r²SCAN+rVV10 gives tetragonal Cd2GeTe4 (space group P-42m) a net magnetic moment μ of 0.00 μB/atom. r²SCAN+rVV10 gives rhombohedral Sc3Zr5N8 (space group R-3m) an enthalpy of formation of -2.14 eV atom⁻¹.